Simulation summary

We ran HSE06 on a nearest-neighbor Zn_Al–Y_Al pair in sapphire (aluminium oxide) (charge +2, spin 3/2, about C1 symmetry, nucleus: O with 4 Al at 1.88 to 2.04 Å, 2.45 Å from the atom with the most spin) (remark: the ground state is unsure) and found that its net p spin on the atom (in its PAW sphere) is 0.131 electrons.
When a nearest-neighbor O_i–H_i pair in monoclinic hafnium dioxide (P21/c) (net spin 0 μB at charge +1 and 1 μB at charge 0, in a metastable form at charge 0) is calculated with r2SCAN + one-dimensional multiphonon theory with HSE06 coupling (remark: one charge is never the lowest (negative U); from an extrapolated curve; other routes probably dominate; such values missed their lab check badly, and real capture can be far faster), the direct multiphonon capture cross-section at 300 K (electron capture at charge +1) is 2.1e-14 cm².